| Compound | Symmetry | Theory | Result |
|---|---|---|---|
| NH4Y(SO4)2·H2O | P2_1/c, monoclinic | DFT (r2SCAN) | mh at 19° to the (100) plane normal 14 m_e; effective hole mass parallel to b 22 m_e |
| C9H11Br2NO2 | P-1, triclinic | r2SCAN+rVV10 | valence-band hole effective mass at an angle of 15° to c 6.9 m_e; mh* (8° from a) 12 m_e |
| Ti3Sn7O20 | Cmmm, orthorhombic | DFT (r2SCAN) | effective mass of holes in the a direction 1.5 m_e; effective hole mass parallel to b 1.6 m_e; m*h,∥c 3.3 m_e |
| Pu2Cl5 | C2/c, monoclinic | r2SCAN+rVV10 | hole mass along an axis tilted 10° from [10−1] 28 m_e; hole mass along an axis tilted 28° from [101] 39 m_e |
| Li2PtF6 | P4_2/mnm, tetragonal | DFT (r2SCAN) | ab-plane hole mass 7.3 m_e |
| C8H8N4O2 | P-1, triclinic | r2SCAN+rVV10 | hole mass along an axis tilted 17° from [011] 2.0 m_e; hole mass along an axis tilted 4° from [01−1] 3.4 m_e; mh at 5° to the (100) plane normal 50 m_e |
| MgHgO2 | R-3m, rhombohedral | DFT (r2SCAN) | ab-plane hole mass 2.8 m_e; m*h,∥c 1.4 m_e |
| FrGaSeS | P-1, triclinic | r2SCAN+rVV10 | effective hole mass along a direction 8 degrees from the crystallographic b axis 0.99 m_e; mh* (11° from a) 2.7 m_e; mh at 7° to the (001) plane normal 5.1 m_e |
| CrI2·2H2O | C2/m, monoclinic | r2SCAN+U+rVV10 | valence-band hole effective mass at an angle of 2° to c 0.49 m_e; mh at 2° to the (100) plane normal 5.6 m_e; effective hole mass parallel to b 20 m_e |
| Y2AtCl2 | C2/m | r2SCAN+rVV10 | effective hole mass parallel to b 6.0 m_e; effective mass of holes in the a direction 7.1 m_e; effective hole mass along the ab-plane normal 39 m_e |
| AuI | P4_2/ncm, tetragonal | r2SCAN+rVV10 | ab-plane hole mass 0.42 m_e; m*h,∥c 3.2 m_e |
| Ge3Si | P-4m2 | DFT (r2SCAN) | ab-plane hole mass 0.24 m_e; m*h,∥c 0.26 m_e |
| MgZnSe2 | Pmn2_1, orthorhombic | r2SCAN+rVV10 | effective mass of holes in the a direction 0.85 m_e; m*h,∥c 1.2 m_e; effective hole mass parallel to b 1.9 m_e |
| Na3In3RhO8 | R-3m, rhombohedral | DFT (r2SCAN) | ab-plane hole mass 5.6 m_e |
| Ta2Pd3S8 | Pbam, orthorhombic | DFT (r2SCAN) | effective mass of holes in the a direction 1.1 m_e; m*h,∥c 1.2 m_e; effective hole mass parallel to b 1.8 m_e |
| NpOF3 | C2/m, monoclinic | r2SCAN+rVV10 | effective hole mass parallel to b 8.1 m_e; effective mass of holes in the a direction 9.3 m_e |